Ge(111) with one F on each top Ge atom, etch step Br2(g) → Br (on a further Ge) + Br (on the site's own Ge), with the surface's Ge-Ge and Ge-Ge (the named bond) parted (the first reaction of Br2 near the Ge-Ge back bond of (*Ge)2GeF2; once the site has reacted with 1 F2), 1.25 nm² cell; transition-state theory on HSE06-D3(BJ)//r²SCAN+rVV10 (remark: r2SCAN+rVV10 missed its lab check on barriers; an adsorbed atom starts beneath the surface; another bond may react more easily); log10 r (r in s⁻¹ per free site) from the gas phase at 1 Torr, 25 °C: -14.0; log10 r (r in s⁻¹ per free site) from the gas phase at 1 Torr, 250 °C: -7.1; log10 r (r in s⁻¹ per free site) from the gas phase at 1 Torr, 600 °C: -3.2; log10 of the kinetic constant in s⁻¹ for the adsorbed molecule passing over the barrier at 25 °C: -7.7; log10 of the kinetic constant in s⁻¹ for the adsorbed molecule passing over the barrier at 250 °C: 0.9; log10 of the kinetic constant in s⁻¹ for the adsorbed molecule passing over the barrier at 600 °C: 5.5
hydroxylated α-cristobalite SiO2(101) with 4.9 single silanols per nm², reaction O-SiHMe(OEt)* + O3 → O-SiMe(OEt)(OOOH)* (oxidant's insertion; following O-H* + SiHMe(OEt)2 → O-SiHMe(OEt)* + EtOH; the grafted Si is bonded to one O of the surface), 1.63 nm² cell; transition-state theory on rev-vdW-DF2//r²SCAN+rVV10 (remark: not checked against measurements; one determinant describes ozone poorly); log10 r (r in s⁻¹ per free site), from the gas phase at 1 Torr and 100 °C: 2.3; log10 r (r in s⁻¹ per free site), from the gas phase at 1 Torr and 200 °C: 2.2; log10 r (r in s⁻¹ per free site), from the gas phase at 1 Torr and 300 °C: 2.2; log10 r (r in s⁻¹ per free site), from the gas phase at 1 Torr and 400 °C: 2.2; log10[k(100 °C)/s⁻¹], starting from the adsorbed state: 9.9; log10[k(200 °C)/s⁻¹], starting from the adsorbed state: 10.3